| formula | symmetry | system | theory | remark | result |
|---|---|---|---|---|---|
| gaseous Te(SH)2 | - | name: bis(sulfanyl)tellurium | binary-encounter-Bethe (BEB) theory on G0W0 levels//ωB97X-D3(BJ) | this method missed its lab check | maximum total electron ionization cross section σ_max 14.4 Å² |
| indium gallium zinc oxide (InGaZnO4) | P2/m | Hf_In-Li_Zn, Ga and Zn ordered in rows, charge +1, spin 1/2, on the In site with 6 O at a mean 2.19 Å, about C1 symmetry, nucleus: Zn with 4 O at 1.93 to 1.98 Å, 2.52 Å from the atom with the most spin | DFT-HSE06 | the isotropic part lacks core polarization | ⁶⁷Zn HFC tensor eigenvalue of least magnitude -13.7 MHz; ⁶⁷Zn HFC tensor eigenvalue of intermediate magnitude -19.1 MHz; ⁶⁷Zn HFC tensor eigenvalue of greatest magnitude -19.7 MHz |
| aqueous-phase reaction of OH⁻ and N(CH3)4⁺ with the silicon cluster model Si(SiH3)2F-SiH3 that breaks the Si–Si bond | - | 3 further explicit waters, etchant at 1 mol/L, its parts already together, associative path | r2SCAN-D4/SMD//B3LYP-D4 | this method missed its lab check | Δ‡G at 25 °C (greatest increase from the reactants or any preceding local minimum) 24.2 kJ/mol; common logarithm of the transition-state theory (TST) rate per bond per second with 1 molar pre-associated etchant at 25 °C 8.5 |
| carbon (C) | Fd-3m | Sn on C's site at the Lomer edge dislocation, Burgers vector 1/2⟨110⟩, line along ⟨110⟩, glide plane (001), core structure: 5/7 ring, one defect per 10.1 Å of line | DFT-r2SCAN | the crystal between the cell's cores is strongly sheared | d_min(Sn–X) in bulk, X = any neighboring atom, charge state 0 1.88 angstrom; net charge on the tin atom from Löwdin population analysis, for the bulk defect with total charge 0 1.38 e; V_rel in bulk (charge state 0) 17.1 Å^3 |
| the reactant complex of the gas-phase abstraction TaH3Cp2 + O → TaH2Cp2 + OH | - | triplet | PBE0-D3(BJ)//ωB97X-D3(BJ) | not checked against measurements; strong spin-orbit coupling is left out | H(298 K) − ΣH(free reactants, 298 K) -40.6 kJ/mol |
| the aqueous oxidation of the Ge-Ge bond of Ge(GeH3)2(OH)-GeH3 (a cluster model of germanium) by H2O2 with NH3 | - | 3 further explicit waters, etchant at 1 mol/L, its parts already together, multistep oxidation | ωB97M-V/SMD//B3LYP-D4 | this method missed its lab check; ωB97M-V's barriers for Ge and SiGe are far above those from measured etch rates | Δ‡G at 25 °C (greatest increase from the reactants or any preceding local minimum) 108.3 kJ/mol; common logarithm of the transition-state theory (TST) rate per bond per second with 1 molar pre-associated etchant at 25 °C -6.2 |
| acid dissociation [Sn(C6H6O7)(OH)2(H2O)2] ⇌ [Sn(C6H5O7)(OH)2(H2O)]⁻ + H2O + H⁺ in aqueous solution | - | ligand, in any protonation state: citrate | LC-ωPBE-D3(BJ)/SMD//B3LYP-D4 with no outer waters and a literature proton hydration energy | the same calculation in ωB97M-V/SMD missed its lab check; the method's mean absolute error on like measurements is 4.1 log units | pKa (25 °C) -2.8 |
| 4H-carborundum | - | F_C-Ge_Si, in its lowest form at each charge | DFT-r2SCAN | not checked against measurements | defect relaxation volume in charge state +1 at EF = E_VBM 7.0 Å^3; relaxation volume for q = +1, EF at the CBM 7.4 Å^3; slope of defect formation energy vs. (001) biaxial tensile strain, charge state +1, Fermi level at VBM -160 meV/%; dE_f/dε for uniaxial stress ∥ [100] (ε > 0 in tension, q = +1, EF = E_VBM, min. over orientations) -125 meV/%; maximum strain derivative of the defect formation energy over orientations, uniaxial tension along [100], charge state +1, Fermi level at the VBM 55 meV/% |
| Si(001)-(2×1) slab with the remaining surface sites passivated by hydrogen | - | band of the wag of BH2 bonded to two Si (one mode per cell) at the reacting site after the step BH3(g) → BH2* + H* (at neighbouring atoms of two dimers in one row (bare Si and bare Si)), 2.4 nm² cell | r2SCAN+rVV10 | not checked against measurements; the product may have lower forms | infrared intensity per cell for polarization perpendicular to the surface 5.8 km/mol |
| surface obtained by adding 21.5 H atoms per nm² to bare Mo(110) | - | recoil ejection of MoH from the surface, kick along the outward normal to the group MoH as a whole with ligands that it shared with its neighbours, which has 10 Mo-Mo, 3 Mo-H and 1 H-Mo bonds to the surface and whose Mo lies 1.17 Å below the highest atom, 0.84 nm² cell at 0 K | DFT-r2SCAN | - | mean Mo-Mo bond length between it and the surface before the kick 2.93 angstrom; mean molybdenum-hydrogen bond length to the surface before the kick 1.90 angstrom; H–Mo distance (bond to the surface, before recoil) 1.85 angstrom; d_Mo–H (intragroup, before kick) 1.90 angstrom; net charge of the group from Bader analysis before the impulse 0.21 e; net atomic charge from Bader analysis of the Mo atom about to be kicked 0.52 e |
| germanium (Ge) | Fd-3m | ordered alloy with O on 1 of 16 Ge sites, neutral Ge15O cell of symmetry Imm2, in shear on (111) along [11-2], other stresses relaxed | DFT-r2SCAN | the cell distorts with no load, and only one orientation of that was followed | strain along the plane normal under 21% shear 0.4 %; strain along the plane normal under 24.5% shear 0.5 %; strain along the plane normal under 28% shear 0.3 %; strain along the plane normal under 31.5% shear 0.0 % |
| HfO2/SiO2 on a (001)-oriented silicon substrate | - | Hf atom (bonded to 5 O at 1.89 to 2.20 Å; 2.8 Å into the amorphous HfO2 from the SiO2/HfO2 interface nearest the channel's lower face) in a stack | PBEsol ΔSCF on HSE06 geometries | atoms' shifts narrowly missed their lab check; one small model of the interface; a final state kept from drawing electrons into an empty level; the frozen core made Hf's shifts 21% too large in test molecules | Hf 4f core-electron binding energy shift (ΔCEBE), with the a-HfO2 interior average set to zero -0.05 eV; initial-state ΔBE(Hf 4f) vs. mean line in the a-HfO2 interior -0.18 eV; final-state part of the Hf 4f CLS (vs. a-HfO2 interior mean) 0.13 eV |